Simulation summary

formula & symmetry & case & theory & remark & result \\
\hline
triclinic In₅Al₂Sb₇ & No. 1 & Sb_In⁰ center (site 2 of 3), 42-atom cell, from the pure elements & AM05 & doubtful: it includes the strain energy of another functional's geometry & E_form 1.20 eV \\
trigonal HfNiAuAl & No. 164 & V_Al⁰ center (next to 6 Ni), 32-atom cell, from the pure elements & r2SCAN & - & E_form 3.57 eV \\
O3-type sodium titanium disulfide(11-20) & - & 13.9 Å film & HISS & - & calculated E_g 0.00 eV \\
monoclinic FePt₂Pd₂Ni₃ & No. 10 & - & HISS & - & net magnetic moment μ 0.97 μ_B/atom \\
orthorhombic RbKPdBr₄ & No. 47 & - & rev-vdW-DF2 & - & calculated HOMO-LUMO gap 1.211 eV \\
tetragonal Ba₂GaBi₅ & No. 107 & Sn_Bi center (12-fold site), 1 in 20 & TM & doubtful & density of states N(E) averaged over approximately E_F ± 0.4 eV 0.470 states/eV per atom \\
rhombohedral MgRh₄Zn₃ & No. 166 & - & optB88-vdW & - & density of states N(E) averaged over approximately E_F ± 0.4 eV 0.830 states/eV per atom \\
tetragonal Ta₂Nb₅(110) & No. 139 & 9.3 Å film & N12 & - & work function Φ 4.34 eV \\